Computed values

We ran r²SCAN on a Zn atom (with a share of the trapped electrons; neighbours O at 1.96, 2.03 and 2.05 Å; nearest metal In at 2.67 Å; 1.94 Å from the defect) at an O vacancy holding one H (charge -1; as H on metal; the missing O was bonded to 1 In, 1 Ga and 1 Zn; nearest metals In at 1.8 Å, Zn at 1.9 Å, Ga at 2.1 Å, In at 2.7 Å and In at 3.5 Å) in non-crystalline InGaZnO4 (remark: such values missed their lab check; a learned potential made the glass; it may ionize in a larger cell; metals trap two of the electrons, and in HSE06 such forms are almost never as stable as charge +1) and found that its C_Q(⁶⁷Zn) is 31.0 MHz and its ηQ is 0.18.